First-principles data

With rev-vdW-DF2, we obtain for monolayer HfSe2 on a polar monolayer of α-In2Se3-type In2Te3 (2×2 on √3×√3 cells, rotated by 30°, the polar layer strained to fit, the polar layer's dipole away from HfSe2, which lies on its sixfold side) (remark: not checked against measurements) a valence band offset (HfSe2's edge minus the polar layer's) of 0.011 eV, a valence band edge of HfSe2 relative to the vacuum below the polar layer of -4.738 eV, a conduction band offset (HfSe2's edge minus the polar layer's) of -0.143 eV and a conduction band edge of HfSe2 relative to the vacuum below the polar layer of -4.260 eV.
With optB86b-vdW, we obtain for 1L-GaS on polar 1L-CuGaP2Se6 (√3×√3 supercell stacked on 1×1 with a 30° rotation, lattice mismatch taken up by the polar layer, whose dipole points towards the GaS on its side with Cu) (remark: not checked against measurements; the polarity is only the starting one, as the polar layer doesn't keep both) a valence band offset (GaS's edge minus the polar layer's) of -1.147 eV and a valence band edge of GaS relative to the vacuum below the polar layer of -6.228 eV.
With optB86b-vdW, we obtain for 1L-ZrS2 on polar 1L-CuInP2Se6 (√3×√3 supercell stacked on 1×1 with a 30° rotation, lattice mismatch taken up by the polar layer, whose dipole points away from the ZrS2 on its side without Cu) (remark: not checked against measurements) a valence band offset (ZrS2's edge minus the polar layer's) of -0.743 eV, a valence band edge of ZrS2 relative to the vacuum below the polar layer of -6.118 eV, a conduction band offset (ZrS2's edge minus the polar layer's) of -0.625 eV and a conduction band edge of ZrS2 relative to the vacuum below the polar layer of -5.001 eV.
With HSE06 on r²SCAN+rVV10 geometries, we obtain for the ZrS2/Al2Se3 heterobilayer with polar α-In2Se3-type Al2Se3 (1×1 stacked on 1×1, lattice mismatch accommodated by straining the polar layer, polarized away from ZrS2 with its sixfold-coordinated side in contact) (remark: not checked against measurements) a valence band offset (ZrS2's edge minus the polar layer's) of -0.160 eV, a valence band edge of ZrS2 relative to the vacuum below the polar layer of -5.089 eV, a conduction band offset (ZrS2's edge minus the polar layer's) of -0.407 eV and a conduction band edge of ZrS2 relative to the vacuum below the polar layer of -3.071 eV.